First-principles data

With DFT-PBEsol, we obtain for the V_C⁰ defect (next to 3 Nb and 3 Y) in Nb₂Y₂C₃ (P-1, #2) (35-atom cell, from the pure elements) a formation energy E_f of 2.02 eV.
Calculations on the V_Rh⁰ defect in Heusler Ga₂RhLi (64-atom cell, from the pure elements) with DFT-r2SCAN yield a formation energy E_f of 1.86 eV.
Calculations on the V_W⁰ defect (site 2 of 3) in MoW₇ (R-3m, #166) (32-atom cell, Mo-rich) with PET-MAD-S 1.6 (machine-learned potential) yield a formation energy E_f of 3.23 eV.
With PET-OMAD-S (machine-learned potential), we obtain for the V_W⁰ defect (8-fold site) in PdW₄Ta₅ (P4/mmm, #123) (40-atom cell, from the pure elements) a formation energy E_f of 2.81 eV.